We ran r²SCAN on BaB₂O₄(112̄0) surface (#161) (O-terminated, with O and 2 Ba beneath) and found that its specific surface energy is 0.72 J m-2.

We ran r²SCAN on ZnSbAsO₆(0001) surface (#163) (terminated by a half layer of Zn, with 3 O beneath) and found that its out-of-plane displacement of outer zinc atoms (positive away from the slab centre) is -0.91 Å.

When Re on W's site next to a vacancy of W in 2H-WS2 (P63/mmc) is calculated with HSE (remark: Re_W–v_W(-3) may not be converged), the ε(-2/-3) − Ev is 1.48 eV and the Ec − ε(-2/-3) is 0.02 eV.

We ran HSE on Mg on Hf's site next to interstitial H in HfZrO4 (Pc) (an ordered alloy) and found that its pairing energy for Mg_Hf⁻² + Hᵢ⁺¹ ⇌ (Mg_Hf–Hᵢ)⁻¹ (positive if bound) is 0.79 eV and its pairing energy for Mg_Hf⁻² + Hᵢ⁻¹ ⇌ (Mg_Hf–Hᵢ)⁻³ (positive if bound) is -0.05 eV.